Computed values

- GaFe₆Si [P4/mmm, tetragonal]: r²SCAN resistivity–mean free path product along the worst axis 15.9 ×10⁻¹⁶ Ω m², spin polarisation of the current 73 %
- NiO₂Cl [P1̄, triclinic]: r²SCAN+U+rVV10 resistivity–mean free path product along the worst axis 192 ×10⁻¹⁶ Ω m², spin polarisation of the current 100 %
- La2Pd6As3 [P-62m]: r²SCAN resistivity–mean free path product along the worst axis 33.8 ×10⁻¹⁶ Ω m²
- ZnPtSc [Cmcm, orthorhombic]: r²SCAN resistivity–mean free path product along the worst axis 19.1 ×10⁻¹⁶ Ω m²
- La3Pd4Sb4 [Immm]: r²SCAN resistivity–mean free path product along the worst axis 82.4 ×10⁻¹⁶ Ω m²
- Au₃Pd₁₃ [Amm2, orthorhombic]: r²SCAN resistivity–mean free path product along the worst axis 10.1 ×10⁻¹⁶ Ω m², spin polarisation of the current 16 %
- CuAu5 [Cmmm]: r²SCAN resistivity–mean free path product along the worst axis 10.1 ×10⁻¹⁶ Ω m²
- Zn₂Mg₄Ca [Cmmm, orthorhombic]: r²SCAN resistivity–mean free path product along the worst axis 12.7 ×10⁻¹⁶ Ω m²
- Sc4ZrZn [P4/mmm]: r²SCAN resistivity–mean free path product along the worst axis 21.4 ×10⁻¹⁶ Ω m²
- Ni₂BaP₂ [Fddd, orthorhombic]: r²SCAN resistivity–mean free path product along the worst axis 23.4 ×10⁻¹⁶ Ω m²
- ordered ScIn₀.₅Ga₀.₅ [Pmma, orthorhombic]: r²SCAN resistivity–mean free path product along the worst axis 51.4 ×10⁻¹⁶ Ω m²
- Ni₄YP₃ [P4/mmm, tetragonal]: r²SCAN resistivity–mean free path product along the worst axis 11.2 ×10⁻¹⁶ Ω m²